{"formula": "BaLaAu2 intermetallic", "sg": "#31", "xc": "r²SCAN", "EFG asymmetry parameter η at the La site": 0.05}
{"formula": "LaRuIrP2 (lanthanum ruthenium iridium phosphide)", "sg": "#119", "case": "193Ir Mössbauer spectrum", "xc": "r²SCAN", "iridium quadrupole splitting Δ [mm/s]": 1.45, "electric field gradient Vzz at Ir [×10²¹ V/m²]": 9.43, "EFG asymmetry parameter η at the Ir site": 0.00}
{"formula": "C6H5Cu2N5", "sg": "#14", "case": "H vacancy, site 4e at 0.15 0.18 0.44, in equilibrium with the phases into which the crystal would decompose", "xc": "r2SCAN+rVV10 with HSE06 band edges", "formation energy at the VBM for charge state +1 [eV]": 0.22, "formation energy at the VBM for charge state -1 [eV]": 3.01}
{"formula": "MgCd4Te5", "sg": "R3m", "xc": "HSE06 + SOC", "undoped thermopower at 900 K with ∇T along c [uV/K]": -725}
{"formula": "Rb2BiF6 (rubidium bismuth fluoride)", "sg": "#14", "xc": "r²SCAN", "formation energy from the elements [eV/atom]": -2.61}
{"formula": "MgMn2AuN (magnesium manganese gold nitride)", "sg": "#123", "xc": "r2SCAN + SOC", "MCA constant [MJ/m³]": 3.28, "MAE [meV per magnetic atom]": 0.71}
{"formula": "PdAu2Ge4 (palladium gold germanide)", "sg": "#10", "case": "197Au Mössbauer spectrum", "xc": "r²SCAN", "gold quadrupole splitting Δ [mm/s]": 1.21, "electric field gradient Vzz at Au [×10²¹ V/m²]": 10.2, "EFG asymmetry parameter η at the Au site": 0.88}
{"formula": "Mn2Ti2O7 (manganese titanium oxide)", "sg": "#12", "xc": "r2SCAN+U shifted to the HSE06 gap", "direct optical absorption coefficient α at λ = 589 nm [per μm]": 7.6}
{"formula": "HfIr3B4 (hafnium iridium boride)", "sg": "#176", "case": "193Ir Mössbauer spectrum", "xc": "r²SCAN", "iridium quadrupole splitting Δ [mm/s]": 1.72, "electric field gradient Vzz at Ir [×10²¹ V/m²]": 10.8, "EFG asymmetry parameter η at the Ir site": 0.48}
{"formula": "BiSc(BO3)2", "sg": "#148", "case": "Pb-on-Bi substitution, in the growth that favours it most", "xc": "r2SCAN with HSE06 band edges", "formation energy for EF in the middle of the band gap [eV]": -0.38}
{"formula": "Sb2S3", "sg": "C2/m", "xc": "r2SCAN + SOC", "remark": "The undoped crystal's own electrons and holes change the coefficient by 10 μV/K or more up to 10¹⁸ per cm³ at 900 K, and the second set's often at heavier doping and lower temperature too. Those values hang on the gap, and on giving electrons and holes the same relaxation time. r2SCAN usually makes a gap too narrow. HSE06 gives these bands a gap of 1.69 eV", "intrinsic carrier conc. (T = 600 K) [cm^-3]": 4.7e+14}
{"formula": "LuNiOsSi2 (lutetium nickel osmium silicide)", "sg": "#119", "xc": "r²SCAN", "EFG asymmetry parameter η at the Si site": 0.50}
{"formula": "Ba2YInSe5 (barium yttrium indium selenide)", "sg": "#36", "xc": "HSE06 + SOC", "σ/τ (undoped, 900 K) [×10¹⁸ per Ω m s]": 2.9e-05}
{"formula": "CaGa2As2O7", "sg": "#155", "xc": "r²SCAN", "single-axis rms displacement u_rms (Ca, 0 K) [Å]": 0.051, "single-axis rms displacement u_rms (Ga, 0 K) [Å]": 0.040, "single-axis rms displacement u_rms (As, 0 K) [Å]": 0.041, "single-axis rms displacement u_rms (O, 0 K) [Å]": 0.066}
{"formula": "L12 Mn3Ge", "xc": "r2SCAN + SOC", "Mn orbital moment for magnetization along the c axis [μB]": 0.011, "orbital moment μL of Mn for spins parallel to the a axis [μB]": 0.009}
{"formula": "amorphous Al80La20 oxide", "xc": "r2SCAN+U with HSE06's shift", "remark": "a learned potential made the glass", "theoretical Tauc gap [eV]": 5.897, "index of refraction at 633 nm": 1.760}
{"formula": "B1 PbTe", "case": "Te-on-Pb antisite", "xc": "DD-RSH-CAM", "remark": "further charges may be stable", "ZPL energy for electron capture by the +2 charge state [eV]": 0.51}
{"formula": "ordered Mg0.4Cd0.6Se", "sg": "#119", "case": "Cd interstitial, in the growth that favours it most", "xc": "r2SCAN+rVV10 with HSE06 band edges", "remark": "further charges may be stable", "formation energy for EF in the middle of the band gap [eV]": 0.69}
{"formula": "Bi3Ga5O12 (bismuth gallium oxide)", "sg": "#230", "case": "vanadium-on-Ga substitution, site 24d at 0.38 0 0.25, in the growth that favours it most", "xc": "r2SCAN with HSE06 band edges", "remark": "further charges may be stable", "formation energy at the VBM for charge state +1 [eV]": -0.93}
{"formula": "SrIr2CuGa4 intermetallic", "sg": "#166", "xc": "r²SCAN", "electric field gradient Vzz at Ir [×10²¹ V/m²]": 6.27, "EFG asymmetry parameter η at the Ir site": 0.00}
{"formula": "KC6O3NH2Cl2", "sg": "#2", "xc": "r2SCAN + SOC", "undoped σ/τ along the least conducting axis at 900 K [×10¹⁸ per Ω m s]": 8.9e-05}
{"formula": "scheelite-type YVO4", "sg": "#88", "case": "Si-on-vanadium substitution", "xc": "HSE", "transition level ε(0/1−) measured from the VBM [eV]": 0.95, "transition level ε(0/1−) measured down from the CBM [eV]": 3.45}
{"formula": "AuRhS2 (gold rhodium sulfide)", "sg": "#166", "case": "197Au Mössbauer spectrum", "xc": "r²SCAN", "gold quadrupole splitting Δ [mm/s]": -5.14, "electric field gradient Vzz at Au [×10²¹ V/m²]": -48.5, "EFG asymmetry parameter η at the Au site": 0.00}
{"formula": "AgAl5Te8", "sg": "P-42m", "xc": "r2SCAN + SOC", "remark": "The undoped crystal's own electrons and holes change the coefficient by 10 μV/K or more up to 10¹⁸ per cm³ at 900 K, and the second set's often at heavier doping and lower temperature too. Those values hang on the gap, and on giving electrons and holes the same relaxation time. r2SCAN usually makes a gap too narrow. HSE06 gives these bands a gap of 1.63 eV", "S_undoped(600 K) with DOS scattering [uV/K]": -693}